compound	system	method	remark	Ga 1s XPS binding energy shift (initial-state approximation) referenced to the mean of all Ga sites in the defect-free film [eV]	initial-state contribution to the Ga 1s binding energy shift, referenced to the same atom with no defect present [eV]
amorphous InGaZnO4 quenched at 3 K/ps	Ga atom (bonded to 4 O; 3.89 Å from the defect) at interstitial H (charge -1; as H on metal; nearest metals Zn at 1.5 Å, Ga at 2.5 Å, Ga at 2.7 Å, In at 2.9 Å and Ga at 3.0 Å)	DFT (r2SCAN)	not checked against measurements; a learned potential made the glass; usually not the lowest form at this charge; includes a lasting rearrangement of the glass; without the cell's charged background, about 0.2 eV higher per unit of positive charge; with the core hole its sign may differ	0.17	0.12